Calculated properties

Formula & Symmetry & System & Method & Remark & Result \\
\hline
InMg$_{7}$ & C2/m, no. 12 & v$_\text{Mg}^{×}$ center (next to 2 In and 10 Mg), 32-atom host supercell & r²SCAN & - & average nearest-neighbor outward relaxation at the defect site -0.028 Å; largest host-atom relaxation distance 0.098 Å \\
Zn$_{4}$Mg$_{3}$O$_{7}$ & C2/m, no. 12 & Mg$_\text{Zn}^{×}$ center (site 1 of 2), 42-atom host supercell & r²SCAN & - & average nearest-neighbor outward relaxation at the defect site -0.022 Å; largest host-atom relaxation distance 0.025 Å \\
Y$_{2}$H$_{2}$ClI$_{3}$ & P3m1, no. 156 & Cl$_\text{I}^{×}$ center (site 3 of 3), 32-atom host supercell & HSE06+D3 & - & average nearest-neighbor outward relaxation at the defect site -0.008 Å; largest host-atom relaxation distance 0.034 Å \\
Al6P4AsSb & Pm & neutral As vacancy, 48-atom cell & r²SCAN & - & average nearest-neighbor outward relaxation at the defect site -0.238 Å; largest host-atom relaxation distance 0.665 Å \\
AlMnYS$_{4}$ & Imma, no. 74 & v$_\text{Y}^{×}$ center, 28-atom host supercell & GGA-PBEsol & not the ground state & average nearest-neighbor outward relaxation at the defect site -0.106 Å; largest host-atom relaxation distance 0.287 Å \\
Hf$_{2}$Ti$_{5}$C$_{2}$N$_{5}$ & C2/m, no. 12 & v$_\text{Hf}^{×}$ center, 42-atom host supercell & r²SCAN & - & average nearest-neighbor outward relaxation at the defect site 0.066 Å; largest host-atom relaxation distance 0.146 Å \\
ordered ZrTa$_{0.5}$Nb$_{0.5}$Te$_{4}$ & P$\bar{3}$m1, no. 164 & Nb$_\text{Zr}^{×}$ center, 36-atom host supercell & r2SCAN+D3(BJ) & - & average nearest-neighbor outward relaxation at the defect site -0.048 Å; largest host-atom relaxation distance 0.051 Å \\
Al$_{3}$Ag$_{2}$La & P6/mmm, no. 191 & Al$_\text{Ag}^{×}$ center, 36-atom host supercell & r²SCAN & - & average nearest-neighbor outward relaxation at the defect site -0.015 Å; largest host-atom relaxation distance 0.083 Å \\
Al$_{2}$PdPt$_{8}$ & P$\bar{1}$, no. 2 & v$_\text{Pt}^{×}$ center (site 4 of 4), 33-atom host supercell & r²SCAN & - & average nearest-neighbor outward relaxation at the defect site -0.045 Å; largest host-atom relaxation distance 0.104 Å \\
TaHf$_{2}$SSe$_{5}$ & P3m1, no. 156 & v$_\text{Se}^{×}$ center (site 5 of 5), 36-atom host supercell & r2SCAN+D3(BJ) & - & average nearest-neighbor outward relaxation at the defect site -0.017 Å; largest host-atom relaxation distance 0.031 Å \\
Al$_{6}$PAs$_{3}$Sb$_{2}$ & Pm, no. 6 & v$_\text{As}^{×}$ center (site 2 of 3), 24-atom host supercell & r²SCAN & - & average nearest-neighbor outward relaxation at the defect site -0.119 Å; largest host-atom relaxation distance 0.727 Å \\
Al$_{2}$GaIn$_{3}$P$_{6}$ & Cm, no. 8 & P$_\text{Al}^{×}$ center (site 2 of 2), 36-atom host supercell & r²SCAN & - & average nearest-neighbor outward relaxation at the defect site 0.048 Å; largest host-atom relaxation distance 0.300 Å \\
CdZn3SnO6 & R3m & neutral Cd-on-Zn antisite (site 3 of 3), 33-atom cell & r²SCAN & - & average nearest-neighbor outward relaxation at the defect site 0.219 Å; largest host-atom relaxation distance 0.601 Å \\
DyAg2In & Fm-3m & neutral Dy vacancy, 32-atom cell & GGA-PBEsol & - & average nearest-neighbor outward relaxation at the defect site -0.469 Å; largest host-atom relaxation distance 0.469 Å \\
ZrInSb2 & Amm2 & neutral In-on-Zr antisite, 24-atom cell & r²SCAN & - & average nearest-neighbor outward relaxation at the defect site 0.061 Å; largest host-atom relaxation distance 0.253 Å \\
Pt$_{2}$Sn$_{2}$VSe$_{10}$ & P$\bar{3}$m1, no. 164 & neutral antisite vanadium on the Pt sublattice, 45-atom host supercell & rVV10 & - & average nearest-neighbor outward relaxation at the defect site -0.001 Å; largest host-atom relaxation distance 0.199 Å \\
In$_{5}$NP$_{4}$ & I$\bar{4}$, no. 82 & N$_\text{P}^{×}$ center, 30-atom host supercell & r²SCAN & - & average nearest-neighbor outward relaxation at the defect site -0.293 Å; largest host-atom relaxation distance 0.314 Å \\
SnSc$_{6}$MgN$_{8}$ & P$\bar{4}$2m, no. 111 & v$_\text{N}^{×}$ center (next to 3 Sc and 1 Sn), 32-atom host supercell & HSE & - & average nearest-neighbor outward relaxation at the defect site 0.002 Å; largest host-atom relaxation distance 0.118 Å \\
lanthanum yttriate & P$\bar{6}$m2, no. 187 & v$_\text{La}^{×}$ center, 30-atom host supercell & r²SCAN & - & average nearest-neighbor outward relaxation at the defect site 0.154 Å; largest host-atom relaxation distance 0.499 Å \\
ordered W$_{0.75}$Mo$_{0.25}$Se$_{1.25}$Te$_{0.75}$ & P1, no. 1 & v$_\text{W}^{×}$ center (next to 3 Se and 3 Te), 24-atom host supercell & r2SCAN+rVV10 & - & average nearest-neighbor outward relaxation at the defect site 0.019 Å; largest host-atom relaxation distance 0.570 Å \\
Al$_{2}$Cu$_{3}$CoTi$_{2}$ & Pm, no. 6 & Ti$_\text{Al}^{×}$ center (5-fold site), 32-atom host supercell & r²SCAN & doubtful: a label or description may not fit the structure that was computed & average nearest-neighbor outward relaxation at the defect site 0.022 Å \\
Ba2Sr3Ca4 & C2/m & neutral Ca vacancy (next to 2 Ba, 4 Ca and 6 Sr), 36-atom cell & r²SCAN & - & average nearest-neighbor outward relaxation at the defect site 0.009 Å; largest host-atom relaxation distance 0.219 Å \\
Zn$_{2}$CdSeTe$_{2}$ & I$\bar{4}$m2, no. 119 & Zn$_\text{Cd}^{×}$ center, 30-atom host supercell & r²SCAN & - & average nearest-neighbor outward relaxation at the defect site -0.141 Å; largest host-atom relaxation distance 0.142 Å \\
SrGe2 & Pnma & neutral Ge vacancy (site 1 of 3), 24-atom cell & HSE & - & average nearest-neighbor outward relaxation at the defect site 0.031 Å; largest host-atom relaxation distance 0.296 Å \\
Al$_{4}$Zn$_{3}$Sr$_{2}$Si & P$\bar{4}$m2, no. 115 & Si$_\text{Zn}^{×}$ center (4-fold site), 30-atom host supercell & r²SCAN & - & average nearest-neighbor outward relaxation at the defect site -0.008 Å; largest host-atom relaxation distance 0.111 Å \\
Hg$_{7}$Se$_{2}$Te$_{5}$ & Cm, no. 8 & v$_\text{Se}^{×}$ center (site 1 of 2), 42-atom host supercell & r²SCAN & - & average nearest-neighbor outward relaxation at the defect site 0.027 Å; largest host-atom relaxation distance 2.114 Å \\
Al$_{7}$NAs$_{6}$ & R3, no. 146 & v$_\text{Al}^{×}$ center (site 3 of 3), 42-atom host supercell & r²SCAN & - & average nearest-neighbor outward relaxation at the defect site -0.174 Å; largest host-atom relaxation distance 0.276 Å \\
Al$_{6}$PtBa & P4/mmm, no. 123 & v$_\text{Pt}^{×}$ center, 32-atom host supercell & r²SCAN & - & average nearest-neighbor outward relaxation at the defect site 0.004 Å; largest host-atom relaxation distance 0.064 Å \\
ZrSc$_{3}$O$_{6}$ & P2$_{1}$/m, no. 11 & v$_\text{Sc}^{×}$ center (site 1 of 3), 40-atom host supercell & r²SCAN & - & average nearest-neighbor outward relaxation at the defect site 0.196 Å; largest host-atom relaxation distance 0.258 Å \\
Pt5Cu6Zn & Immm & neutral Cu-on-Pt antisite (site 2 of 3), 36-atom cell & r²SCAN & - & average nearest-neighbor outward relaxation at the defect site -0.031 Å; largest host-atom relaxation distance 0.067 Å \\
Zn$_{4}$CuMg$_{5}$ & P4/mmm, no. 123 & v$_\text{Cu}^{×}$ center, 40-atom host supercell & r²SCAN & - & average nearest-neighbor outward relaxation at the defect site -0.042 Å; largest host-atom relaxation distance 0.067 Å \\
ZnSc$_{2}$Y & P4/mmm, no. 123 & Y$_\text{Zn}^{×}$ center, 32-atom host supercell & r²SCAN & - & average nearest-neighbor outward relaxation at the defect site 0.221 Å; largest host-atom relaxation distance 0.446 Å \\